First-principles data

## IrPt₂Sn₃Y₃ in P6̄2m, hexagonal
r²SCAN results
Re εr at 633 nm wavelength: 11
optical dielectric constant (imaginary part, 633 nm): 19

## Br₄K₂NpO₂ in C2/m, monoclinic, Mössbauer signal from 237Np nuclei
r²SCAN results
Np isomer shift relative to NpAl₂: -40 mm/s

## RhSr₃ in Cmcm, orthorhombic
r2SCAN+rVV10 results
EFG Vzz (Rh): -1.85 ×10²¹ V/m²
rhodium electric field gradient (EFG) asymmetry parameter: 0.46

## CaCs₃F₉Sr₂ in P3̄m1, trigonal
r²SCAN results
me*: 0.47 m₀

## Ba₂Pd₃Sn in R3̄m, rhombohedral
r²SCAN results
average Bader charge of Ba: 1.16 e
average Bader charge of Pd: -0.71 e
average Bader charge of Sn: -0.20 e

## Al₅Au₄Ca₂ in Fmmm, orthorhombic
r²SCAN results
interband imaginary permittivity ε″ at 0.5 eV: 84
interband imaginary permittivity ε″ at 0.75 eV: 42
interband imaginary permittivity ε″ at 1 eV: 37
interband imaginary permittivity ε″ at 1.25 eV: 30
interband imaginary permittivity ε″ at 1.5 eV: 26
interband imaginary permittivity ε″ at 2 eV: 22

## double perovskite Ca₂InO₆Os
r2SCAN shifted to the HSE06 gap results
calculated absorption onset relative to the band gap: 0.33 eV
energy at which direct absorption first reaches 10 per micrometre: 2.96 eV
direct optical absorption coefficient α at λ = 589 nm: 0.00 per μm
ideal solar cell efficiency for a 0.5 μm thick absorber with direct absorption only: 7.7 %

## InO₄Rb₂Rh in P3̄m1, trigonal
r2SCAN shifted to the HSE06 gap results
energy at which direct absorption first reaches 1 per micrometre: 3.20 eV
calculated absorption onset relative to the band gap: 0.09 eV
energy at which direct absorption first reaches 10 per micrometre: 3.25 eV
direct optical absorption coefficient α at λ = 589 nm: 0.00 per μm
ideal solar cell efficiency for a 0.5 μm thick absorber with direct absorption only: 2.8 %